Computed values

AM05 run on CoMgO2 (Pmn21), +2% (010) biaxial strain, out-of-plane dimension fixed finished: net magnetic moment μ = 0.8 μB per atom
PBEsol run on Ta2CaSrO6 (I-42m) finished: electronic density of states near the Fermi level (within about 0.2 eV) = 0.263 states/eV per atom